When a neutral missing Sb atom (VSb) in rhombohedral Al1 Ga3 P3 Sb1 in R3m, rhombohedral (32-atom supercell, referenced to the pure elements) is calculated with rSCAN (remark: doubtful: it includes the strain energy of another functional's geometry), the energy of formation is 2.16 eV.
We ran r2SCAN+rVV10 on neutral antisite Ga on the As sublattice (GaAs) (site 5 of 7) in rhombohedral Al1 As7 Ga7 Sb1 in R3m, rhombohedral (48-atom supercell, referenced to the pure elements) (remark: doubtful: it includes the strain energy of another functional's geometry) and found that its energy of formation is 2.22 eV.
We ran r²SCAN on a neutral P vacancy (site 2 of 6) in In3GaAl2P6 in Cm (36-atom cell, from the pure elements) and found that its energy of formation is 3.53 eV.
When neutral antisite Fe on the Co sublattice (FeCo) in tetragonal Co4 Cu1 Fe1 Se8 in I-4m2, tetragonal (28-atom supercell, referenced to the pure elements) is calculated with r²SCAN (remark: not the ground state; doubtful: the cell may not be fully relaxed), the energy of formation is 0.44 eV.
When neutral antisite Cu on the Zr sublattice (CuZr) in tetragonal Cu1 Ga1 Ge1 Zr1 in P4/nmm, tetragonal (32-atom supercell, referenced to the pure elements) is calculated with HSE (remark: doubtful: it includes the strain energy of another functional's geometry), the energy of formation is 2.90 eV.
When a neutral missing Li atom (VLi) in monoclinic Hf1 Li2 Na2 O4 in C2/m, monoclinic (27-atom supercell, referenced to the pure elements) is calculated with GGA-PBEsol, the energy of formation is 4.34 eV.
We ran DFT-LDA on a neutral missing C atom (VC) in a sheet of CoC4N2H4Cl2 (26-atom supercell, referenced to the pure elements) (remark: doubtful: it includes the strain energy of another functional's geometry) and found that its energy of formation is 1.86 eV.
We ran PET-OMAD-S (machine-learned potential) on neutral antisite Cd on the Cu sublattice (CdCu) in orthorhombic Cd1 Cu2 Ge1 S2 Te2 in Fmm2, orthorhombic (32-atom supercell, referenced to the pure elements) and found that its energy of formation is 0.00 eV.
When a neutral native Lu interstitial (Lu_{i}) in rhombohedral Al1 Lu3 O6 in R-3, rhombohedral (40-atom supercell, referenced to the pure elements) is calculated with GGA-PBEsol, the energy of formation is 4.99 eV.
When neutral antisite Cr on the vanadium sublattice (Cr_{V}) (8-fold site) in tetragonal Cr1 Fe3 V4 in P4/mmm, tetragonal (32-atom supercell, referenced to the pure elements) is calculated with GGA-PBEsol, the energy of formation is 0.58 eV.
When a neutral missing Si atom (VSi) (site 6 of 7) in triclinic Ge2 Si7 Sn1 in P1, triclinic (30-atom supercell, referenced to the pure elements) is calculated with SevenNet-0 (machine-learned potential), the energy of formation is 1.11 eV.
When a neutral missing Al atom (VAl) (site 1 of 2) in triclinic Al3 Ba2 in P-1, triclinic (30-atom supercell, Ba-rich conditions) is calculated with PET-MAD-S 1.6 (machine-learned potential), the energy of formation is 0.61 eV.
When neutral antisite Au on the Pt sublattice (AuPt) in rhombohedral Au1 Mg4 Pd1 Pt2 in R-3m, rhombohedral (32-atom supercell, referenced to the pure elements) is calculated with GGA-PBEsol, the energy of formation is 0.43 eV.
We ran HSE on neutral antisite Fe on the Mn sublattice (FeMn) in tetragonal Fe1 Mn1 Si2 in P4/mmm, tetragonal (32-atom supercell, referenced to the pure elements) (remark: doubtful: it includes the strain energy of another functional's geometry) and found that its energy of formation is -1.37 eV.
We ran PBEsol+D3 on neutral Cu in an interstitial position (Cu_{i}) in monoclinic As5 Ga5 In1 Sb1 in Pm, monoclinic (24-atom supercell, referenced to the pure elements) (remark: doubtful: it includes the strain energy of another functional's geometry) and found that its energy of formation is 1.49 eV.
When a neutral In vacancy (next to 12 Cu, 3 In and 1 Mg) in MgCu8In3 in P3m1 (36-atom cell, from the pure elements) is calculated with PET-OMAD-S (machine-learned potential), the energy of formation is 1.26 eV.
When a neutral K interstitial in TlSe-type KInS2 in I4/mcm (32-atom cell, from the pure elements) is calculated with DFT-LDA (remark: doubtful: it includes the strain energy of another functional's geometry), the energy of formation is 1.13 eV.
When neutral antisite Hf on the Al sublattice (HfAl) in hexagonal Al1 Hf3 N2 in P63/mmc, hexagonal (48-atom supercell, referenced to the pure elements) is calculated with r²SCAN, the energy of formation is 0.54 eV.
We ran r2SCAN+D3(BJ)-ATM on neutral antisite Sc on the Y sublattice (ScY) (site 3 of 4) in monoclinic Sc1 Se7 Y4 in Cm, monoclinic (36-atom supercell, referenced to the pure elements) (remark: doubtful: it includes the strain energy of another functional's geometry) and found that its energy of formation is 1.03 eV.
We ran GGA-PBEsol on a neutral missing C atom (Va_{C}) (next to 4 Nb and 2 V) in monoclinic C1 Nb1 V1 in C2/m, monoclinic (36-atom supercell, referenced to the pure elements) and found that its energy of formation is 2.51 eV.
When neutral C in an interstitial position (C_{i}) in trigonal Hf1 N3 Y2 in P-3m1, trigonal (24-atom supercell, referenced to the pure elements) is calculated with MS-B86bl (remark: doubtful: it includes the strain energy of another functional's geometry), the energy of formation is 4.10 eV.
When neutral antisite Bi on the Sn sublattice (BiSn) in trigonal Ba3 Bi1 O9 Sn2 in P-3m1, trigonal (30-atom supercell, referenced to the pure elements) is calculated with r2SCAN+SOC (remark: doubtful: it includes the strain energy of another functional's geometry), the energy of formation is 3.02 eV.
When a neutral native B interstitial (B_{i}) in orthorhombic B3 Co1 W3 in Cmcm, orthorhombic (42-atom supercell, referenced to the pure elements) is calculated with HSE (remark: doubtful: it includes the strain energy of another functional's geometry), the energy of formation is 3.75 eV.
We ran r2SCAN+SOC on a neutral missing Pd atom (VPd) in tetragonal C1 Ir1 Pd1 Y2 in P4/mmm, tetragonal (40-atom supercell, referenced to the pure elements) and found that its energy of formation is 1.45 eV.
When a neutral missing Ba atom (VBa) in orthorhombic Ba1 Cl2 O8 in Fddd, orthorhombic (44-atom supercell, referenced to the pure elements) is calculated with SevenNet-l3i5 (machine-learned potential), the energy of formation is 10.03 eV.
We ran GGA-PBEsol on neutral C in an interstitial position (C_{i}) in tetragonal Ge3 La2 Mn1 Rh4 in P-4m2, tetragonal (30-atom supercell, referenced to the pure elements) (remark: not the ground state) and found that its energy of formation is 1.27 eV.
When a neutral Ir vacancy in SrMg2Ir4Si4 in I-42m (33-atom cell, from the pure elements) is calculated with mBEEF (remark: doubtful: it includes the strain energy of another functional's geometry), the energy of formation is 2.55 eV.
We ran GGA-PBEsol on neutral antisite Hf on the P sublattice (HfP) in trigonal Hf1 P2 Pd2 in P-3m1, trigonal (30-atom supercell, referenced to the pure elements) and found that its energy of formation is 2.18 eV.
We ran vdW-DF2 on a neutral missing P atom (VP) (site 1 of 6) in monoclinic As1 Nb4 P3 in Pm, monoclinic (32-atom supercell, referenced to the pure elements) (remark: doubtful: it includes the strain energy of another functional's geometry) and found that its energy of formation is 3.16 eV.
When neutral antisite Ba on the Sr sublattice (BaSr) in hexagonal Ag6 Ba1 Sr2 in P6/mmm, hexagonal (27-atom supercell, referenced to the pure elements) is calculated with HSE (remark: doubtful: it includes the strain energy of another functional's geometry), the energy of formation is -0.02 eV.
When a neutral H interstitial in Nb2Te in P4/nmm (24-atom cell, Te-rich) is calculated with rVV10, the energy of formation is -0.19 eV.
We ran DFT-LDA on a neutral O vacancy in Sr2TlSbO6 in R-3 (30-atom cell, from the pure elements) (remark: doubtful: it includes the strain energy of another functional's geometry) and found that its energy of formation is 3.04 eV.